First-principles data

[r2SCAN] La3CuIn3Ge2 (space group P-62m): La-site V_zz = 5.40 ×10²¹ V/m², (V_xx − V_yy)/V_zz at the La site = 0.26, size of the La NMR quadrupolar coupling C_Q = 26.9 MHz, max. NQR freq. (La) = 5.73 MHz, Cu-site V_zz = -1.40 ×10²¹ V/m², (V_xx − V_yy)/V_zz at the Cu site = 0.00
[r2SCAN] NdS3O11H (space group P21/c, monoclinic): H-site V_zz = 2.93 ×10²¹ V/m², (V_xx − V_yy)/V_zz at the H site = 0.15, size of the H NMR quadrupolar coupling C_Q = 0.203 MHz, max. NQR freq. (H) = 0.160 MHz
[r2SCAN] SnNi9V2 (space group P4/mmm, tetragonal): V-site V_zz = 0.69 ×10²¹ V/m², (V_xx − V_yy)/V_zz at the V site = 0.00, size of the V NMR quadrupolar coupling C_Q = 0.865 MHz, max. NQR freq. (V) = 0.185 MHz, Sn-site V_zz = 1.86 ×10²¹ V/m², (V_xx − V_yy)/V_zz at the Sn site = 0.00
[r2SCAN] berthierite (FeSb2S4) (space group Pnma, orthorhombic): Fe-site V_zz = 17.1 ×10²¹ V/m², (V_xx − V_yy)/V_zz at the Fe site = 0.02
[r2SCAN] YLaCa2 (space group P4mm, tetragonal): La-site V_zz = -2.58 ×10²¹ V/m², (V_xx − V_yy)/V_zz at the La site = 0.00, size of the La NMR quadrupolar coupling C_Q = 12.8 MHz, max. NQR freq. (La) = 2.75 MHz, Y-site V_zz = 2.26 ×10²¹ V/m², (V_xx − V_yy)/V_zz at the Y site = 0.00
[r2SCAN+U] Ba4LaCrTi4O15 (space group Cmmm): La-site V_zz = 4.01 ×10²¹ V/m², (V_xx − V_yy)/V_zz at the La site = 0.07, size of the La NMR quadrupolar coupling C_Q = 20.0 MHz, max. NQR freq. (La) = 4.27 MHz, Cr-site V_zz = -1.43 ×10²¹ V/m², (V_xx − V_yy)/V_zz at the Cr site = 0.89
[r2SCAN+rVV10] KH3S (space group Pmc21, orthorhombic): K-site V_zz = 3.85 ×10²¹ V/m², (V_xx − V_yy)/V_zz at the K site = 0.26, size of the K NMR quadrupolar coupling C_Q = 5.61 MHz, max. NQR freq. (K) = 2.84 MHz, S-site V_zz = 17.4 ×10²¹ V/m², (V_xx − V_yy)/V_zz at the S site = 0.04
[r2SCAN+U] PtFeCa2O6 (space group P21/c, monoclinic): Ca-site V_zz = -2.28 ×10²¹ V/m², (V_xx − V_yy)/V_zz at the Ca site = 0.21, size of the Ca NMR quadrupolar coupling C_Q = 2.25 MHz, max. NQR freq. (Ca) = 0.479 MHz, Fe-site V_zz = -1.11 ×10²¹ V/m², (V_xx − V_yy)/V_zz at the Fe site = 0.75